Calculations on a C dangling bond (backed by three Si, a C adatom over a second-layer C) (charge +1; at the interface at the Si face (0001) of 4H-SiC; nearest its centre are C at 0.0 Å, C at 1.7 Å and Si at 1.9 Å) in a stack of atomistic model 2 of SiO2 on the basal planes of 4H-SiC with PBEsol on HSE06 geometries (remark: atoms' shifts narrowly missed their lab check; one small model of the interface) yield a change in initial-state C 1s binding energy caused by the defect at one atom 0.0 Å from its centre of 1.83 eV, a change in initial-state C 1s binding energy caused by the defect at one atom 1.7 Å from its centre of 2.25 eV, a mean initial-state Si 2p core-level shift (CLS) in binding energy due to the defect for 3 atoms at 1.9 Å from its centre of 0.98 eV, a mean initial-state C 1s core-level shift (CLS) in binding energy due to the defect for 6 atoms at 3.3 Å from its centre of 0.60 eV, a mean initial-state O 1s core-level shift (CLS) in binding energy due to the defect for 2 atoms at 3.5 Å from its centre of 0.43 eV and a change in initial-state Si 2p binding energy caused by the defect at one atom 3.5 Å from its centre of 1.29 eV.